First-principles data

VCo3 (Pm-3m)
functional: LDA
DOS within ~0.4 eV of EF: 0.991 states/eV per atom

rocksalt ytterbium phosphide, neutral vacant phosphorus site (Va_P), 32-site supercell
functional: r2SCAN
remark: doubtful
DOS within ~0.4 eV of EF: 5.670 states/eV per atom

Ru5CoAl6 (No. 123), neutral nitrogen at an interstitial site (N_i), 24-site supercell
functional: TM
DOS within ~0.4 eV of EF: 0.584 states/eV per atom

ZrPd2Si2 (No. 139), neutral vacant silicon site (Va_Si), 25-site supercell
functional: HSE06
DOS within ~0.4 eV of EF: 0.411 states/eV per atom

Hf4GePN2 (P-6m2)
functional: r2SCAN
DOS within ~0.4 eV of EF: 0.314 states/eV per atom

Zr5Pb3Se (No. 193), neutral interstitial lead (Pb_i), 36-site supercell
functional: LDA
DOS within ~0.4 eV of EF: 0.529 states/eV per atom

SrCa2Mg9 (No. 166), scandium-on-calcium substitution (Sc_Ca), site fraction 1/8
functional: TASK
DOS within ~0.4 eV of EF: 0.489 states/eV per atom

La2Ni3P4 (No. 115), neutral vacant phosphorus site (Va_P) (3-fold site), 36-site supercell
functional: HSE06
DOS within ~0.4 eV of EF: 0.291 states/eV per atom

Ti3Bi (C2), neutral Bi-on-Ti antisite (14-fold site), 32-atom cell
functional: MVS
DOS within ~0.4 eV of EF: 0.879 states/eV per atom

IrRhSn (Pnma)
functional: vdW-DF3-opt2
DOS within ~0.4 eV of EF: 0.666 states/eV per atom

NbFeSe2 (No. 14), ruthenium-on-iron substitution (Ru_Fe), site fraction 1/8
functional: vdW-DF-cx
DOS within ~0.4 eV of EF: 0.571 states/eV per atom
near-EF spin polarization: -16.33 %
total spin magnetic moment of the cell: 13.4 μ_B
largest local magnetic moment (spin contribution): 2.361 μ_B

Ga6Sn (No. 125)
functional: HSE03
remark: doubtful
DOS within ~0.4 eV of EF: 0.346 states/eV per atom

Cs2IrClBr5 (No. 107)
functional: LDA
DOS within ~0.4 eV of EF: 0.786 states/eV per atom
near-EF spin polarization: -20.29 %
largest local magnetic moment (spin contribution): 0.514 μ_B

Sc6IrAg5 (C2/m), neutral Ir-on-Ag antisite (site 2 of 3), 36-atom cell
functional: PBEsol
DOS within ~0.4 eV of EF: 0.786 states/eV per atom

ordered Ag7Sn0.5Ge0.5 (No. 38), neutral vacant silver site (Va_Ag) (site 4 of 7), 32-site supercell
functional: HSE06
DOS within ~0.4 eV of EF: 0.250 states/eV per atom

4Hb-tantalum disulfide, aluminum-on-tantalum substitution (Al_Ta) (site 1 of 2), site fraction 1/12
functional: r2SCAN+D3(BJ)
DOS within ~0.4 eV of EF: 0.474 states/eV per atom

MnGaGe (P4/nmm)
functional: LDA
DOS within ~0.4 eV of EF: 0.645 states/eV per atom
near-EF spin polarization: -47.44 %
largest local magnetic moment (spin contribution): 1.504 μ_B
experiment: ordered moment 1.66 μB (Cu2Sb type, for Mn, M(I) site)

WCr4 (I4/m), neutral O interstitial, 25-atom cell
functional: SCAN
DOS within ~0.4 eV of EF: 0.761 states/eV per atom

Si3C4 (No. 44), nitrogen-on-carbon substitution (N_C) (site 6 of 8), dopant: N, 12.5%
functional: LDA
DOS within ~0.4 eV of EF: 0.056 states/eV per atom

Sr4RuO6 (R-3c)
functional: optB88-vdW
DOS within ~0.4 eV of EF: 0.318 states/eV per atom
near-EF spin polarization: -84.85 %
largest local magnetic moment (spin contribution): 1.292 μ_B

Nb2AlC MAX phase (No. 194)
functional: PBEsol
DOS within ~0.4 eV of EF: 0.355 states/eV per atom

V5Se4 (No. 87), cobalt-on-vanadium substitution (Co_V) (12-fold site), site fraction 1/15
functional: PBEsol
DOS within ~0.4 eV of EF: 0.819 states/eV per atom

ordered Sn0.4Si0.2Ge0.4 (No. 1), neutral interstitial tin (Sn_i), 30-site supercell
functional: r2SCAN
DOS within ~0.4 eV of EF: 0.154 states/eV per atom

Fe6BSi2 (P31m), neutral Fe-on-Si antisite, 27-atom cell
functional: r2SCAN
DOS within ~0.4 eV of EF: 0.481 states/eV per atom
near-EF spin polarization: -49.18 %
total spin magnetic moment of the cell: 44.22 μ_B
largest local magnetic moment (spin contribution): 2.922 μ_B

TaAl (I41/amd), Ge substituting for Al, 1 in 18
functional: HSE06
DOS within ~0.4 eV of EF: 0.446 states/eV per atom

HfZrGe (No. 189)
functional: rVV10
DOS within ~0.4 eV of EF: 0.647 states/eV per atom

Zr3V3C (No. 227), tin-on-vanadium substitution (Sn_V) (site 2 of 2), site fraction 1/12
functional: HSE06
DOS within ~0.4 eV of EF: 0.769 states/eV per atom

BaMoSbO6 (No. 149), neutral interstitial barium (Ba_i), 27-site supercell
functional: HSE06
DOS within ~0.4 eV of EF: 0.185 states/eV per atom

Ta3Zr3GaBi2 (No. 189)
functional: HSE06
remark: doubtful: the cell's symmetry or starting geometry may have kept it from a lower structure
DOS within ~0.4 eV of EF: 0.747 states/eV per atom

Sc3AgAl3Ge2 (No. 157)
functional: HSE06
DOS within ~0.4 eV of EF: 0.365 states/eV per atom

ScPtGa (No. 187), niobium-on-scandium substitution (Nb_Sc), site fraction 1/12
functional: HSE06
remark: doubtful: the cells may differ in a second way, such as a distortion that only some of them made, so their differences needn't come from the stated change
DOS within ~0.4 eV of EF: 0.381 states/eV per atom

Ti3Ir4In (No. 123), germanium-on-indium substitution (Ge_In), site fraction 1/4
functional: LDA
DOS within ~0.4 eV of EF: 0.646 states/eV per atom